Task: estimate the rev-vdW-DF2 result for a (001) thin film of thorium monoantimonide (thickness ~13 Å, As replacing the outermost Sb atoms).
Answer: E_vac − EF 3.38 eV